First-principles data

YMnCoSi2 (yttrium manganese cobalt silicide) [No. 129], (104) surface plane by DFT-r2SCAN => surface energy 1.66 J/m²
Al2O5Si [No. 55], (010) surface plane by DFT-r2SCAN => surface energy 1.62 J/m²
intermetallic Ta2Mn3Co [No. 166], (21-31) surface plane by DFT-r2SCAN => surface energy 2.71 J/m²
intermetallic HfNbMn3Ga [No. 186], (21-30) surface plane by DFT-r2SCAN => surface energy 2.14 J/m²
Cu2ReCl6 (copper rhenium chloride) [No. 147], (0001) surface plane by r2SCAN+rVV10 => surface energy 0.14 J/m²
K2CuP (potassium copper phosphide) [No. 63], (110) surface plane by r2SCAN+rVV10 => surface energy 0.50 J/m²
ScW2Re2C4 (scandium tungsten rhenium carbide) [No. 164], (01-13) surface plane by DFT-r2SCAN => surface energy 2.81 J/m²
intermetallic NbV5Au2 [No. 115], (212) surface plane by DFT-r2SCAN => surface energy 2.40 J/m²